According to HISS, a 2D sheet of Ga6In2Se7S (space group Cm, monoclinic) (2-layer stack) (remark: doubtful) has an E_vac − E_VBM of 6.33 eV.

At the SCAN level, the neutral F_i defect in ZnCd2S2Se (space group P3m1, trigonal) (cell size N_atoms = 24) (remark: doubtful: the moment doesn't fit the electron count, so bands are partly filled on this k-mesh) shows a total spin magnetic moment of the cell of 0.555 Bohr magnetons and a maximum site-projected spin moment of 0.076 Bohr magnetons.

At the r²SCAN level, TiZr2N (space group P6_3/mmc, hexagonal) shows an electronic DOS in a window of about ±0.2 eV centered on the Fermi energy of 0.788 states/eV per atom.

At the HSE level, the neutral Nb_Rh defect in RhRuNbSc (space group F-43m, cubic) (cell size N_atoms = 32) shows an electronic DOS in a window of about ±0.4 eV centered on the Fermi energy of 0.548 states/eV per atom.

According to PBEsol+DMFT, the Zr_Ti defect in CoCrTi2 (space group Fm-3m, cubic) (1 in every 16 substituted) (remark: doubtful: the result may owe much to the strain of another method's geometry) has a highest long-lived on-site d-electron moment in the paramagnetic (PM) phase of 1.171 Bohr magnetons and a largest instantaneous d-shell magnetic moment of 2.244 Bohr magnetons.

According to r2SCAN+D4, the (001) surface of LiGaSi2O6 (space group C2/c) (9.9 Å film) has a surface energy per unit area of 1.67 J m-2.

At the HSE level, Pb substituting for Ir in Ir2S3 (space group Pbcn) (1 in 16) shows a substitution energy E_sub of 3.21 eV.

According to HSE, AgPd3Ti2 (space group P4/mmm, tetragonal) has a theoretical energy gap of 0.00 eV.

According to LDA, the Sb_S defect (site 1 of 4) in MoSnS2Se2 (space group P1, triclinic) (1 in every 12 substituted) has an electronic DOS in a window of about ±0.4 eV centered on the Fermi energy of 0.342 states/eV per atom.

When HgSe (F-43m) is measured, the ionisation energy is 5.8 eV (photoelectric threshold). At the HSE level, the (100) surface of HgSe (space group Pmmn) (10.8 Å film) shows an E_vac − E_VBM of 5.97 eV.

At the HSE level, the neutral v_Cu defect (site 5 of 5) in InZnCu14 (space group P4/mmm, tetragonal) (32-atom cell, μi = μi(pure element)) (remark: doubtful: it includes the strain energy of another functional's geometry) shows an E_f of 0.86 eV.

According to r2SCAN+SOC, In2Rh3Mg (space group P-3m1, trigonal) has an electronic DOS in a window of about ±0.2 eV centered on the Fermi energy of 0.237 states/eV per atom.